At the MACE-MPA-0 (machine-learned potential) level, Te substituting for S in Al2SSe2 in I41md (1 in 6) shows a ΔE_sub of 0.7 eV.
According to rSCAN, a Rh-for-In substitution (Rh_In) in wolframite-type InVO4 (1 in every 4 substituted) (remark: doubtful: it includes the strain energy of another functional's geometry) has a ΔE_sub of 2.7 eV.
At the HSE level, Sn substituting for In (site 1 of 2) in Pd12CuIn3 in P4/mmm (1 in 6) shows a ΔE_sub of -0.3 eV.
At the N12 level, a Pt-for-Ta substitution (Pt_Ta) in barium lanthanum tantalum oxide (Ba2LaTaO6) in R-3, No. 148 (1 in every 4 substituted) (remark: doubtful: it includes the strain energy of another functional's geometry) shows a ΔE_sub of 9.1 eV.
At the HSE level, a Ni-for-Pt substitution (Ni_Pt) (next to 6 Y) in intermetallic Y6Pt13Ga4 in Im-3m, No. 229 (1 in every 26 substituted) shows a ΔE_sub of 2.2 eV.
According to MACE-MPA-0 (machine-learned potential), a Fe-for-In substitution (Fe_In) (4-fold site) in indium sulfide (In3S4) in I41/amd, No. 141 (1 in every 12 substituted) has a ΔE_sub of 0.1 eV.
At the r²SCAN level, Mo substituting for Fe (site 1 of 4) in Fe13Ge3 in Pm-3m (1 in 26) (remark: doubtful: it includes the strain energy of another functional's geometry) shows a ΔE_sub of 1.2 eV.
According to r²SCAN, a Ge-for-Al substitution (Ge_Al) (site 2 of 2) in Ga4Al4PAs7 in R3, No. 146 (1 in every 8 substituted) has a ΔE_sub of 1.5 eV.
According to HSE, a Ni-for-Ru substitution (Ni_Ru) in intermetallic Ba2RuIrGa6 in Fm-3m, No. 225 (1 in every 4 substituted) (remark: doubtful) has a ΔE_sub of 0.8 eV.
At the MACE-MPA-0 (machine-learned potential) level, Sb substituting for Pb (site 7 of 9) in Pb5Ge3O11 in P3 (1 in 15) shows a ΔE_sub of 0.2 eV.
According to GGA-PBEsol, an Au-for-W substitution (Au_W) in tungsten arsenide (WAs2) in C2/m, No. 12 (1 in every 12 substituted) has a ΔE_sub of 1.9 eV.
According to HSE, a vanadium-for-Te substitution in a sheet of Ti2TeSe6 (1 in every 5 substituted) (remark: doubtful: it includes the strain energy of another functional's geometry) has a ΔE_sub of -2.8 eV.
At the optB86b-vdW level, a Ga-for-Sn substitution (Ga_Sn) (next to 6 S) in Sn5S6Se4 in Cm, No. 8 (1 in every 10 substituted) (remark: doubtful: it includes the strain energy of another functional's geometry) shows a ΔE_sub of 0.7 eV.
According to r²SCAN+rVV10, a Cr-for-Mn substitution (Cr_Mn) in intermetallic TiW2Mn in F-43m, No. 216 (1 in every 8 substituted) has a ΔE_sub of 0.2 eV.
At the GGA-PBEsol level, a B-for-Si substitution (B_Si) (site 6 of 6) in Si2CGe in Pmm2, No. 25 (1 in every 24 substituted) shows a ΔE_sub of -0.8 eV.
According to r²SCAN, Cu substituting for Ir in Mn2IrCo2PtAl2 in P-4m2 (1 in 4) (remark: doubtful: it includes the strain energy of another functional's geometry) has a ΔE_sub of 1.3 eV.